{"formula": "HfZr4C4", "sg": "I4/m", "xc": "a learned potential, quasi-harmonic to first order, on a structure that the potential relaxed and DFT didn't", "thermal expansion along c at 300 K by a learned potential [10⁻⁶/K]": 5.2}